Computed values

crystal, symmetry, method, elastic constant C44 [GPa]
ordered Si0.5Ge0.5, P3m1, Tersoff (force field), 51.35